| crystal | space group | functional | average volume per atom [Å3/atom] |
|---|---|---|---|
| HfNb3AuIn | P1, no. 1 | PET-MAD-S 1.6 (machine-learned potential) | 18.9 |
| Hg3ZnSe2Te2 | R3m | optPBE-vdW | 32.4 |